compound, space group, system, method, remark, result
Sr2AlGeP(010) slab, P21/m, t_film = 12.7 Å, hybrid DFT (HSE06), -, theoretical lowest direct bandgap 0.800 eV
AlSiO3, -, "(10-10)-oriented film, thickness t ≈ 8 Å (ordered-cell indices), Se substitution at the outermost O sites", N12-SX, -, theoretical lowest direct bandgap 3.695 eV
VHg2Ga, P4/mmm, -, r2SCAN+SOC, -, electronic density of states near the Fermi level (within about 0.4 eV) 0.589 states/eV per atom
Sc2AsO, R-3m, "Ga dopant on an As site, substituted fraction x = 1/7", DFT (r2SCAN), -, electronic density of states near the Fermi level (within about 0.4 eV) 0.438 states/eV per atom
Sb2SeTe2, P21/m, -, rVV10, -, ΔHf -0.15 eV per atom
Ga7P3As3Sb, Imm2, "Si dopant on a Ga site (site 7 of 7), substituted fraction x = 1/14", hybrid DFT (HSE06), -, theoretical electronic gap between occupied and empty levels 0.000 eV
Li2YScSe4, P2/m, "neutral missing Li atom (site 1 of 2), 32-site supercell", hybrid DFT (HSE06), -, theoretical widest band gap in the vicinity of the Fermi level 2.164 eV; theoretical electronic gap between occupied and empty levels 0.000 eV
BaGa2Ge2(100) slab, Cmcm, t_film = 8.8 Å, optB88-vdW, doubtful, work function φ 3.51 eV
R-Nb2O5, C2/m, "P substituting for O (next to 3 Nb), 1 in 30", hybrid DFT (HSE06), -, lattice volume change on a per-atom basis 1.083 %
VPt(110) slab, P4/mmm, t_film = 5.7 Å, DFT (r2SCAN), -, nearest-neighbor distance averaged over all atoms 2.630 Å; slab thickness d between the centres of the outermost atoms 3.718 Å; minimum atomic pair distance r_min 2.608 Å
Zn3GaO4, I-42m, "Al dopant on a Ga site, substituted fraction x = 1/4", DFT (r2SCAN), -, energy of substitution -2.58 eV
Nb6PdGa, Pm-3, "In dopant on a Ga site, substituted fraction x = 1/4", BEEF-vdW, -, electronic density of states near the Fermi level (within about 0.4 eV) 1.214 states/eV per atom
Cr2GaC(11-20) slab, R-3m, t_film = 8.5 Å, DFT (r2SCAN), -, magnetic moment per atom 0.84 μ_B/atom
ordered In0.2Al0.8P0.2Sb0.8, I-4, -, DFT (PBEsol), -, hole eff. mass (directional harmonic avg.) 0.198 m₀; G_Hill 29.55 GPa; Hill Young's modulus EH 75.53 GPa; elastic constant C11 89.92 GPa; elastic constant C12 36.86 GPa
NbNi3Se4, P-43m, "Cu dopant on a Ni site, substituted fraction x = 1/12", DFT (r2SCAN), -, total magnetic moment per cell 10.99 Bohr magnetons; maximum atom-resolved spin moment 0.805 Bohr magnetons
Lu3Sb3TeO12, P1, -, rev-vdW-DF2, -, "hole eff. mass (directional harmonic avg.) 1.905 m₀; energy of mixing ΔE_mix (reference states: Sb6TeO12 and Lu6TeO12, both in space group R-3) 30.08 meV/atom"
HoPt2, Fd-3m, -, hybrid DFT (HSE06), -, electronic density of states near the Fermi level (within about 0.4 eV) 1.497 states/eV per atom; spin polarisation in the vicinity of the Fermi level -65.82 %; maximum atom-resolved spin moment 3.330 Bohr magnetons
Ta4Al2CN, P-3m1, "P dopant on a N site, substituted fraction x = 1/4", hybrid DFT (HSE06), -, electronic density of states near the Fermi level (within about 0.4 eV) 0.250 states/eV per atom
NbRh, Pmma, -, DFT (r2SCAN), -, electronic density of states near the Fermi level (within about 0.4 eV) 0.863 states/eV per atom
Ti3Pd5, P4/mmm, "Li dopant on a Ti site (next to 9 Pd and 5 Ti), substituted fraction x = 1/12", PET-OMat-S (machine-learned potential), -, energy of substitution 0.51 eV
Ag2CuNTe4, P-421m, -, r2SCAN+SOC, -, average volume per atom 25.7 Å^3/atom
Sr5CaZn6, Cmmm, -, DFT (r2SCAN), -, electronic density of states near the Fermi level (within about 0.4 eV) 0.696 states/eV per atom
Zr4N4At3I, Fmm2, -, PET-MAD-S 1.6+D3(BJ) (machine-learned potential), -, bulk elastic modulus 39 GPa
Sc2GeSe4, I41/amd, "In dopant on a Ge site, substituted fraction x = 1/4", SevenNet-0 (machine-learned potential), -, energy of substitution -0.85 eV